Simulation summary

Formula & System & Theory & Remark & Result \\
\hline
clean Ru(10-10) & (dimethylamino)trimethylsilane adsorbed, 0.92 nm² surface unit cell & transition-state theory on rev-vdW-DF2//r²SCAN+rVV10 & this method missed its lab check on desorption; its electronic state is in doubt; r2SCAN+rVV10's magnetism here may be an artefact & Arrhenius activation energy for molecular desorption (250 °C) 1.54 eV; base-10 logarithm of the rate constant for desorption of the intact molecule in s⁻¹ at 150 °C 0.7; base-10 logarithm of the rate constant for desorption of the intact molecule in s⁻¹ at 250 °C 4.2; base-10 logarithm of the rate constant for desorption of the intact molecule in s⁻¹ at 350 °C 6.6; base-10 logarithm of the rate constant for desorption of the intact molecule in s⁻¹ at 450 °C 8.3 \\
amorphous SiO2 film surface with an areal OH density of 4.1/nm² & Mo(CO)6 adsorbed on a full inhibitor layer of trimethoxy(propyl)silane (bound by Si(nPr)(OMe)3 + H* → SiC5H13O2* + CH4O; 2.8 per nm²), 1.45 nm² surface unit cell & transition-state theory on optB88-vdW//r²SCAN+rVV10 & not checked against measurements; one patch of a glass that a learned potential made; the slab has a lower form; with estimated vibrations & Arrhenius activation energy for molecular desorption (250 °C) 0.54 eV; base-10 logarithm of the rate constant for desorption of the intact molecule in s⁻¹ at 150 °C 10.0; base-10 logarithm of the rate constant for desorption of the intact molecule in s⁻¹ at 250 °C 11.2; base-10 logarithm of the rate constant for desorption of the intact molecule in s⁻¹ at 350 °C 12.1 \\
clean W(110) & dicarbonyl(methylcyclopentadienyl)(nitrosyl)molybdenum adsorbed on a full inhibitor layer of bis(dimethylamino)dimethylsilane (bound by SiMe2(NMe2)2 → SiC4H12N* + C2H6N*; 1.3 per nm²), less one molecule per cell,, 1.48 nm² surface unit cell & transition-state theory on optB88-vdW//r²SCAN+rVV10 & not checked against measurements; with estimated vibrations & Arrhenius activation energy for molecular desorption (250 °C) 4.17 eV; base-10 logarithm of the rate constant for desorption of the intact molecule in s⁻¹ at 150 °C -27.6; base-10 logarithm of the rate constant for desorption of the intact molecule in s⁻¹ at 250 °C -18.1; base-10 logarithm of the rate constant for desorption of the intact molecule in s⁻¹ at 350 °C -11.7 \\
a-Si3N4 with an areal density of 4.3 per nm² for NH2 and 4.3 per nm² for NH & RuO4 adsorbed on a full inhibitor layer of benzenethiol (bound by PhSH + NH2* → C6H5S* + NH3; 3.4 per nm²), 1.16 nm² surface unit cell & transition-state theory on r²SCAN+rVV10 & not checked against measurements; one patch of a glass that a learned potential made; the slab has a lower form; with estimated vibrations & Arrhenius activation energy for molecular desorption (250 °C) 0.26 eV; log10 of the frequency factor for molecular desorption in s⁻¹ at 250 °C 15.4; base-10 logarithm of the rate constant for desorption of the intact molecule in s⁻¹ at 150 °C 12.3; base-10 logarithm of the rate constant for desorption of the intact molecule in s⁻¹ at 250 °C 12.9 \\
amorphous HfO2 film surface with an areal OH density of 6.7/nm² & (cyclopentadienyl)tris(dimethylamido)hafnium adsorbed on a full inhibitor layer of bis(dimethylamino)dimethylsilane (bound by SiMe2(NMe2)2 + H* → SiC4H12N* + C2H7N; 1.7 per nm²), less one molecule per cell,, 1.19 nm² surface unit cell & transition-state theory on r²SCAN+rVV10 & not checked against measurements; one patch of a glass that a learned potential made; with estimated vibrations & Arrhenius activation energy for molecular desorption (250 °C) 1.32 eV; log10 of the frequency factor for molecular desorption in s⁻¹ at 250 °C 19.1; base-10 logarithm of the rate constant for desorption of the intact molecule in s⁻¹ at 150 °C 3.4; base-10 logarithm of the rate constant for desorption of the intact molecule in s⁻¹ at 250 °C 6.4; base-10 logarithm of the rate constant for desorption of the intact molecule in s⁻¹ at 350 °C 8.4 \\